At the one-shot HSE06 on r2SCAN+rVV10 orbitals and geometries level, a free-standing (010) slab of polar orthorhombic (Pca21) HfO2 with 3 cation layers (polar axis ∥ c, adsorbate-free) (remark: this method missed its lab check; it may have no barrier to the lower form; only metastable; the k-mesh can miss a band edge) shows an ionisation energy (from the bulk band edge, face with the higher vacuum level) of 8.89 eV and an ionisation energy (from the bulk band edge, face with the lower vacuum level) of 8.66 eV.